Simulation summary

monoclinic Fe-Co-Pt-Ni compound Fe6Co2PtNi3 in Pm, no. 6, (001)-plane biaxial strain: +1.2% by DFT (PBE) → maximum first-shell Fe–neighbour separation r_max 2.693 Å, εzz (z normal to the (001) plane) -1.658 %
GeSSe in P3m1 by DFT-LDA → Voigt–Reuss–Hill shear modulus 20.77 GPa, E_VRH 53.80 GPa, stiffness matrix element C11 121.9 GPa, stiffness matrix element C12 48.99 GPa, stiffness matrix element C13 26.95 GPa, stiffness matrix element C33 34.72 GPa
rhombohedral InB2P3 in R3, no. 146, +2% (11-20) biaxial strain, out-of-plane dimension fixed by DFT (PBE) → hole effective mass (harmonic mean over directions) 0.356 mₑ, E(ε) − E(0) 7.860 meV/atom, ⟨σ∥⟩ (tension positive) 3.829 GPa
rhombohedral Ag-Co-Sn compound Ag3Co3Sn2 in R-3m, no. 166 by PET-OMat-S (machine-learned potential) (remark: without LO-TO splitting) → ω_max(Γ) 198 1/cm